CaLaPd2Pt6B2 [P6/mmm] by DFT-r2SCAN -> formation energy from the elements -0.8 eV per atom